First-principles data

As dangling bond backed by one As atom, one Ga atom and one In atom near the Al2O3 interface with the As-terminated (001) face of In0.5Ga0.5As, 1.4 Å into the In0.5Ga0.5As from interface 2, the lower As-terminated (001) face of In0.5Ga0.5As against Al2O3, total charge 0, reaction: As-H → bare As + H in a nearby bond | RPBE (remark: one path at one site in one model; the bonds that change differ from those named; the reactants have a lower arrangement; not checked against measurements) | energy of the initial state relative to the neutral passivated site alone: 0.27 eV